Simulation summary

crystal & space group & system & theory & result \\
\hline
MnAuAl & P6₃/mmc, no. 194 & - & DFT (r2SCAN) & shear modulus μ 55.5 GPa; E 144 GPa; Poisson's ratio σ 0.30; ρ 9.74 g cm⁻³; bulk modulus (K) 118 GPa; universal anisotropy 0.26 \\
LiTl₃Sb₂Se₆ & C2/m, no. 12 & 121Sb Mössbauer spectrum & r2SCAN+rVV10 & Sb Mössbauer shift δ (w.r.t. InSb) -5.54 mm/s; Sb Mössbauer quadrupole coupling constant e²qQ 0.16 mm/s; V_zz(Sb) 0.37 ×10²¹ V/m²; (V_xx − V_yy)/V_zz at the Sb site 1 \\
Zr₃Co & Pnma, no. 62 & - & DFT (r2SCAN) & net magnetization 0.00 Bohr magnetons per atom \\
NdMgCu₄ & F4̄3m, no. 216 & - & DFT (r2SCAN) & volume-normalized absorption cross section of a small nanosphere in water (400–700 nm) 21 μm²/μm³; volume-normalized absorption cross section of a small nanosphere in water (700–1350 nm) 4.1 μm²/μm³ \\
ScZr₆Zn₂ & C2/m, no. 12 & - & DFT (r2SCAN) & shortest Sc–Zn bond length 2.79 angstrom; shortest Zr–Zn bond length 2.88 angstrom \\
ZnMn2GaO6 & P1 & - & r2SCAN+U & 4p orbital population per Ga atom (occupied states) 0.7; band center ε_4p − E_VBM of occupied Ga states -5.04 eV; 2p orbital population per O atom (occupied states) 5.0; band center ε_2p − E_VBM of occupied O states -3.88 eV \\
ScHf₃Mo₈ & R3m, no. 160 & - & DFT (r2SCAN) & volume-normalized absorption cross section of a small nanosphere in water (400–700 nm) 9.2 μm²/μm³; volume-normalized absorption cross section of a small nanosphere in water (700–1350 nm) 3.0 μm²/μm³ \\
Pb2GeF8 & C2/m & - & DFT (r2SCAN) & 4p orbital population per Ge atom (occupied states) 0.7; band center ε_4p − E_VBM of occupied Ge states -4.93 eV; 2p orbital population per F atom (occupied states) 5.6; band center ε_2p − E_VBM of occupied F states -2.72 eV \\